Simulation summary

HfSnO$_4$ (Pmmm, No. 47) by hybrid DFT (HSE06) => frequency of the lowest Γ-point optical mode (negative values denote imaginary frequencies) 66.19 cm^-1